First-principles data

Formula, Case, Theory, Remark, Result
pyridine adsorbed on α-cristobalite SiO2(101) with 4.9 Si-CH3 per nm², "coverage 0.61 per nm², intact", HSE06-D3//r²SCAN+rVV10, not checked against measurements, binding energy to the surface (negative if bound) -0.40 eV
3C-SiC (F-43m) with Sb on 1.56% of the C sites (7.6×10²⁰ cm⁻³), "periodic array of neutral dopants, at the undoped r2SCAN lattice, no spin-orbit coupling", HSE06 on r²SCAN geometries, not checked against measurements; the valence band edge is ill-defined, mean energy of the Sb p level in the valence band (above the valence band edge) -0.45 eV; bottom of the Sb p level in the valence band (above the valence band edge) -0.48 eV; top of the Sb p level in the valence band (above the valence band edge) -0.42 eV; filling of the Sb p level in the valence band 100 %; share on Sb of the Sb p level in the valence band 37 %
neutral Br atom interacting with a neutral Ta atom in vacuum, "lowest electronic state found, relative to the separate atoms", scalar-relativistic ωB97M-V, not checked against measurements, interatomic potential at 0.35 Å 8737.0 eV; interatomic potential at 0.4 Å 5954.9 eV; interatomic potential at 0.45 Å 4196.6 eV; interatomic potential at 0.5 Å 3016.0 eV; interatomic potential at 0.6 Å 1579.3 eV; interatomic potential at 0.7 Å 878.0 eV
amorphous In-Ga-Zn oxide (In:Ga:Zn = 1:3:6), "O atom (neighbours Ga at 1.85 Å (which has 4 O), Zn at 1.93 Å (4 O), Zn at 1.96 Å (4 O); 2.81 Å from the defect) at interstitial H (charge -1; as H on metal; nearest metals Ga at 1.6 Å, Ga at 2.3 Å, Zn at 2.6 Å, Zn at 3.1 Å and Zn at 3.3 Å)", r²SCAN ΔSCF, "not checked against measurements; a learned potential made the glass; usually not the lowest form at this charge; without the cell's charged background, about 0.2 eV higher per unit of positive charge", O 1s core-level shift (CLS) from the mean O binding energy in the pristine film -0.13 eV